DFT results

compound & space group & case & theory & result \\
\hline
Li3SbO4 & I4/mmm & - & SevenNet-0 (machine-learned potential) & shear modulus (Hill average) 69.23 GPa; Young's modulus (Hill average) 159.9 GPa; elastic constant C11 226.2 GPa; elastic constant C12 53.30 GPa; elastic constant C13 38.33 GPa; elastic constant C33 77.71 GPa \\
tetragonal NNbV & #129 & - & MACE-MPA-0 (machine-learned potential) & shear modulus (Hill average) 103.6 GPa; Young's modulus (Hill average) 274.7 GPa; elastic constant C11 391.7 GPa; elastic constant C12 228.9 GPa; elastic constant C13 149.0 GPa; elastic constant C33 520.3 GPa \\
chalcopyrite BeCN$_{2}$ & - & - & PBEsol & shear modulus (Hill average) 295.1 GPa; Young's modulus (Hill average) 681.8 GPa; elastic constant C11 642.5 GPa; elastic constant C12 114.3 GPa; elastic constant C13 219.9 GPa \\
monoclinic CCrNNb & #12 & - & MACE-MPA-0 (machine-learned potential) & shear modulus (Hill average) 84.41 GPa; Young's modulus (Hill average) 223.1 GPa; Poisson's ratio (Hill average) 0.322; longitudinal speed of sound in a polycrystal 6.621 km/s; transverse speed of sound in a polycrystal 3.395 km/s; elastic Debye temperature 531.1 K \\
Sr4Si3O10 & I4/mmm & - & rigid-ion Morse (force field) & shear modulus (Hill average) 66.92 GPa; Young's modulus (Hill average) 177.7 GPa; elastic constant C11 205.7 GPa; elastic constant C12 145.6 GPa; elastic constant C13 155.0 GPa; elastic constant C33 232.8 GPa \\
hexagonal CaCdSn & #194 & - & SevenNet-0 (machine-learned potential) & shear modulus (Hill average) 11.22 GPa; Young's modulus (Hill average) 30.31 GPa; elastic constant C11 62.35 GPa; elastic constant C12 40.87 GPa; elastic constant C13 25.22 GPa; elastic constant C33 30.95 GPa \\
cubic PbSnV$_{6}$ & #200 & keeping the V$_{6}$AlSn lattice & SevenNet-0 (machine-learned potential) & shear modulus (Hill average) 43.98 GPa; Young's modulus (Hill average) 122.5 GPa; elastic constant C11 271.8 GPa; elastic constant C12 149.0 GPa; elastic constant C44 35.09 GPa; Poisson's ratio (Hill average) 0.393 \\
Nb3Ru5Ir4 & Pmmm & on the lattice of Nb3Ru5Co4 & MACE-MPA-0 (machine-learned potential) & shear modulus (Hill average) 192.6 GPa; Young's modulus (Hill average) 511.0 GPa; Poisson's ratio (Hill average) 0.326; longitudinal speed of sound in a polycrystal 6.910 km/s; transverse speed of sound in a polycrystal 3.508 km/s; elastic Debye temperature 488.9 K \\
trigonal AgAu$_{3}$In$_{3}$Ni$_{3}$ & #156 & - & SevenNet-l3i5 (machine-learned potential) & shear modulus (Hill average) 17.49 GPa; Young's modulus (Hill average) 49.53 GPa; elastic constant C11 122.5 GPa; elastic constant C12 95.70 GPa; elastic constant C13 72.80 GPa; elastic constant C33 152.5 GPa \\
cubic Mn$_{7}$Sn & #225 & - & PET-OMat-S (machine-learned potential) & shear modulus (Hill average) 57.61 GPa; Young's modulus (Hill average) 159.1 GPa; elastic constant C11 245.3 GPa; elastic constant C12 211.3 GPa; elastic constant C44 122.0 GPa; Poisson's ratio (Hill average) 0.381 \\
tetragonal C$_{5}$Hf$_{4}$Ta & #87 & - & PET-OMat-S (machine-learned potential) & shear modulus (Hill average) 181.2 GPa; Young's modulus (Hill average) 436.8 GPa; elastic constant C11 515.9 GPa; elastic constant C12 121.6 GPa; elastic constant C13 104.7 GPa; elastic constant C33 529.8 GPa \\
Pt4Au3Sn & I4/mmm & - & MACE-MPA-0 (machine-learned potential) & shear modulus (Hill average) 36.05 GPa; Young's modulus (Hill average) 101.1 GPa; elastic constant C11 208.8 GPa; elastic constant C12 149.3 GPa; elastic constant C13 157.5 GPa; elastic constant C33 198.6 GPa \\
triclinic C₉H₈BrNS & P1̄ & - & rVV10 & shear modulus (Hill average) 2.81 GPa; Young's modulus (Hill average) 7.58 GPa; Poisson's ratio (Hill average) 0.348 \\
trigonal CaCu$_{2}$Se$_{2}$ & #164 & - & PET-OMAD-S (machine-learned potential) & shear modulus (Hill average) 17.62 GPa; Young's modulus (Hill average) 48.74 GPa; elastic constant C11 121.7 GPa; elastic constant C12 50.73 GPa; elastic constant C13 41.88 GPa; elastic constant C33 114.8 GPa \\
cubic GeLiLuNi & #216 & - & PET-OMat-S (machine-learned potential) & shear modulus (Hill average) 53.89 GPa; Young's modulus (Hill average) 135.6 GPa; elastic constant C11 155.4 GPa; elastic constant C12 62.25 GPa; elastic constant C44 59.39 GPa; Poisson's ratio (Hill average) 0.258 \\
triclinic Cu$_{4}$SnZn & #2 & - & PET-OMat-S (machine-learned potential) & shear modulus (Hill average) 26.09 GPa; Young's modulus (Hill average) 72.13 GPa; Poisson's ratio (Hill average) 0.382; longitudinal speed of sound in a polycrystal 3.991 km/s; transverse speed of sound in a polycrystal 1.743 km/s; elastic Debye temperature 242.4 K \\
tetragonal Co$_{3}$CuPt$_{4}$ & #123 & - & EAM (force field) & shear modulus (Hill average) 63.16 GPa; Young's modulus (Hill average) 173.2 GPa; elastic constant C11 328.5 GPa; elastic constant C12 156.6 GPa; elastic constant C13 202.0 GPa; elastic constant C33 249.6 GPa \\
monoclinic Al$_{2}$As$_{2}$Bi$_{2}$GaIn & #8 & - & PET-MAD-S 1.6 (machine-learned potential) & shear modulus (Hill average) 27.07 GPa; Young's modulus (Hill average) 68.97 GPa; Poisson's ratio (Hill average) 0.274; longitudinal speed of sound in a polycrystal 3.857 km/s; transverse speed of sound in a polycrystal 2.153 km/s; elastic Debye temperature 233.2 K \\
cubic perovskite BaSiO3 & Pm-3m & - & SevenNet-l3i5+D3(BJ) (machine-learned potential) & shear modulus (Hill average) 107.9 GPa; Young's modulus (Hill average) 275.0 GPa; elastic constant C11 257.3 GPa; elastic constant C12 176.4 GPa; elastic constant C44 202.9 GPa; Poisson's ratio (Hill average) 0.275 \\
orthorhombic Au$_{7}$Pt$_{3}$ & #38 & - & EAM (force field) & shear modulus (Hill average) 31.71 GPa; Young's modulus (Hill average) 89.88 GPa; Poisson's ratio (Hill average) 0.417; longitudinal speed of sound in a polycrystal 3.349 km/s; transverse speed of sound in a polycrystal 1.262 km/s; elastic Debye temperature 167.8 K \\
rhombohedral Li$_{3}$Pd$_{8}$Pt & #166 & - & PET-OMAD-S (machine-learned potential) & shear modulus (Hill average) 48.64 GPa; Young's modulus (Hill average) 129.5 GPa; elastic constant C11 198.5 GPa; elastic constant C12 84.50 GPa; elastic constant C13 84.70 GPa; elastic constant C33 251.7 GPa \\
orthorhombic Cr$_{5}$Mn & #65 & - & PET-OMat-S (machine-learned potential) & shear modulus (Hill average) 113.3 GPa; Young's modulus (Hill average) 281.4 GPa; Poisson's ratio (Hill average) 0.241; longitudinal speed of sound in a polycrystal 6.618 km/s; transverse speed of sound in a polycrystal 3.864 km/s; elastic Debye temperature 565.5 K \\
trigonal CdHg$_{2}$S$_{4}$Zn & #156 & - & optPBE-vdW & shear modulus (Hill average) 15.47 GPa; Young's modulus (Hill average) 42.28 GPa; elastic constant C11 70.86 GPa; elastic constant C12 42.93 GPa; elastic constant C13 38.51 GPa; elastic constant C33 95.59 GPa \\
cubic PtSTe & #216 & - & r²SCAN & shear modulus (Hill average) 25.18 GPa; Young's modulus (Hill average) 64.81 GPa; elastic constant C11 74.31 GPa; elastic constant C12 38.88 GPa; elastic constant C44 31.87 GPa \\